Computed values

Within PBEsol, harmonic, LiAuTe in F-43m (element: Te) is found to have a lowest Γ-point optical phonon frequency (PBEsol, negative if imaginary) of 98 cm-1, a PBEsol maximum zone-center phonon frequency without the nonanalytic term of 238 cm-1, a PBEsol frequency of the softest cell-doubling mode (negative values denote imaginary modes) of 31 cm-1, a GGA-PBEsol frequency of the leading phonon instability (negative, 0 if absent) of 0 cm-1, an ω_max (PBEsol phonons) of 288 cm-1 and a mean vibrational frequency calculated with the PBEsol functional of 141 cm-1.
Zr3Nb2Ge3B in P63/mcm was studied in PBEsol, harmonic, where its lowest Γ-point optical phonon frequency (PBEsol, negative if imaginary) equals 119 cm-1, its PBEsol maximum zone-center phonon frequency without the nonanalytic term equals 560 cm-1, its PBEsol frequency of the softest cell-doubling mode (negative values denote imaginary modes) equals 84 cm-1, its GGA-PBEsol frequency of the leading phonon instability (negative, 0 if absent) equals 0 cm-1, its ω_max (PBEsol phonons) equals 565 cm-1 and its mean vibrational frequency calculated with the PBEsol functional equals 227 cm-1.
Within PBEsol, harmonic, TlLaSnCl6 in P3 is found to have a lowest Γ-point optical phonon frequency (PBEsol, negative if imaginary) of 18 cm-1, a PBEsol maximum zone-center phonon frequency without the nonanalytic term of 244 cm-1, a PBEsol frequency of the softest cell-doubling mode (negative values denote imaginary modes) of 15 cm-1, a GGA-PBEsol frequency of the leading phonon instability (negative, 0 if absent) of 0 cm-1, an ω_max (PBEsol phonons) of 244 cm-1 and a mean vibrational frequency calculated with the PBEsol functional of 124 cm-1.
half-Heusler ZrNiSn in F-43m (element: Sn) was studied in PBEsol, harmonic, where its lowest Γ-point optical phonon frequency (PBEsol, negative if imaginary) equals 199 cm-1, its PBEsol maximum zone-center phonon frequency without the nonanalytic term equals 231 cm-1, its PBEsol frequency of the softest cell-doubling mode (negative values denote imaginary modes) equals 99 cm-1, its GGA-PBEsol frequency of the leading phonon instability (negative, 0 if absent) equals 0 cm-1, its ω_max (PBEsol phonons) equals 257 cm-1 and its mean vibrational frequency calculated with the PBEsol functional equals 177 cm-1.
Within PBEsol, harmonic, high-temperature hexagonal BaAl2O4 is found to have a lowest Γ-point optical phonon frequency (PBEsol, negative if imaginary) of 41 cm-1, a PBEsol maximum zone-center phonon frequency without the nonanalytic term of 956 cm-1, a PBEsol frequency of the softest cell-doubling mode (negative values denote imaginary modes) of -76 cm-1, a GGA-PBEsol frequency of the leading phonon instability (negative, 0 if absent) of -76 cm-1 and an ω_max (PBEsol phonons) of 965 cm-1.
LaAu2Si2 in I4/mmm (element: Au) was studied in PBEsol, harmonic, where its lowest Γ-point optical phonon frequency (PBEsol, negative if imaginary) equals 45 cm-1, its PBEsol maximum zone-center phonon frequency without the nonanalytic term equals 290 cm-1, its PBEsol frequency of the softest cell-doubling mode (negative values denote imaginary modes) equals 23 cm-1, its GGA-PBEsol frequency of the leading phonon instability (negative, 0 if absent) equals 0 cm-1, its ω_max (PBEsol phonons) equals 318 cm-1 and its mean vibrational frequency calculated with the PBEsol functional equals 160 cm-1.
NaPd3Tl5 in P6/mmm (element: Na, at: A) was studied in PBEsol, harmonic, where its lowest Γ-point optical phonon frequency (PBEsol, negative if imaginary) equals 32 cm-1, its PBEsol maximum zone-center phonon frequency without the nonanalytic term equals 206 cm-1, its PBEsol frequency of the softest cell-doubling mode (negative values denote imaginary modes) equals 2 cm-1, its GGA-PBEsol frequency of the leading phonon instability (negative, 0 if absent) equals 0 cm-1, its ω_max (PBEsol phonons) equals 206 cm-1 and its mean vibrational frequency calculated with the PBEsol functional equals 85 cm-1.
Within PBEsol, harmonic, MgBC in P63/mmc is found to have a lowest Γ-point optical phonon frequency (PBEsol, negative if imaginary) of 135 cm-1, a PBEsol maximum zone-center phonon frequency without the nonanalytic term of 1054 cm-1, a PBEsol frequency of the softest cell-doubling mode (negative values denote imaginary modes) of 84 cm-1, a GGA-PBEsol frequency of the leading phonon instability (negative, 0 if absent) of -216 cm-1 and an ω_max (PBEsol phonons) of 1054 cm-1.